crystal & space group & system & functional & remark & result \\
\hline
TiNbO$_{4}$ (titanium niobium oxide) & I$\bar{4}$m2 & +0.8% (001) biaxial strain & PW91 & - & near-Fermi-level density of states (DOS, window half-width ≈ 0.2 eV) 0.580 states/eV per atom; spin polarization around the Fermi energy 68.47 %; highest spin magnetic moment among all atomic sites 0.397 Bohr magnetons \\
Ge$_{2}$Si$_{2}$TaW & C2/m & +3% (010) biaxial strain, out-of-plane dimension fixed & DFT (PBEsol) & doubtful: the k-mesh, or the interpolation on it, may be too coarse & near-Fermi-level density of states (DOS, window half-width ≈ 0.2 eV) 0.292 states/eV per atom \\